compound & system & method & remark & result \\
\hline
Sc vacancy on Al-terminated L12 Al3Sc(210) & unreconstructed, termination with the lowest surface energy & RPBE & not checked against measurements; its lowest form is Al vacancy plus Sc vacancy plus Al adatom; a lower form of the defect may exist; this ideal face wouldn't be stable in equilibrium & effective formation energy, measured from the perfectly stoichiometric bulk crystal at 300 °C 0.57 eV \\
m-zirconium dioxide & Rh-on-Zr substitution (Rh$_{\mathrm{Zr}}$), total magnetic moment 1 μB for q = -4 and 0 μB for q = -5, metastable configuration at q = -5 & r2SCAN & one charge is never the lowest (negative U); it has rearranged away from the named sites; one vibration describes it poorly; one charge would lose its carrier to a band; from an extrapolated curve; such values missed their lab check & Huang–Rhys factor for lattice relaxation after the charge-state change -4 → -5, evaluated in charge state -5 65 \\